First-principles data

Within MS-B86bl, Pt₂Ag₅Au₅ (space group Pmmm) (-1% [010] uniaxial strain) is found to have a density of states within about 0.4 eV of the Fermi level of 0.389 states/eV per atom. Ti₃NbSiC₂ (space group Cmcm) was studied in PBEsol (remark: without LO-TO splitting), where its top optical phonon equals 659 cm-1. Within HSE03, Pt₇Sn (space group Fm3̄m) is found to have a calculated band gap of 0.00 eV. Within r2SCAN, Sn₆NO (space group R3̄) is found to have an energy of formation of 0.26 eV/atom. Within rev-vdW-DF2, CO₂-III (+2.4% [100] uniaxial strain) is found to have a mean electron mass of 0.73 m_e. Within HSE06, ordered RuSi₀.₇₅Ge₀.₂₅ (space group R3) (-1.2% [11̄00] uniaxial strain) is found to have a volume of 13.1 Å³/atom. Fe₂CrCSn (space group P4/mmm) (under biaxial strain of -1% in the (001) plane) was studied in PBEsol, where its strain normal to the (001) plane equals 0.484 %. LuAuSi (space group P-6m2) (+2.25% uniaxial strain along [0001], other dimensions held) was studied in vdW-DF-cx, where its density of states within about 0.2 eV of the Fermi level equals 0.319 states/eV per atom. Fe₆Co₂Pt₃Ni (space group Amm2) (under biaxial strain of +1.5% in the (100) plane) was studied in EAM (force field), where its volume equals 12.0 Å³/atom. Within PBEsol, La₂Y₃LuO₉ (space group P3m1) is found to have a calculated band gap of 3.96 eV. Nb₁₆AgAu (space group C2/m) was studied in PBEsol, where its elastic Debye temperature equals 298.8 K. Co₂Pt₃Ni₂ (space group I4mm) was studied in r2SCAN (remark: doubtful), where its density of states within about 0.2 eV of the Fermi level equals 0.920 states/eV per atom. LaPtGeSi (space group Cmcm) was studied in r2SCAN, where its volume equals 20.4 Å³/atom. Within r2SCAN, Pt₅CuZn₄ (space group P4/mmm) is found to have an energy of formation of -0.54 eV/atom. SrBa₄Se₄S (space group Immm) was studied in HSE06, where its calculated band gap equals 2.93 eV. Within PBEsol, SrYAgSe₃ (space group Cmcm) (+1.5% biaxial strain in (100), no Poisson relaxation) is found to have a mean electron mass of 0.70 m_e.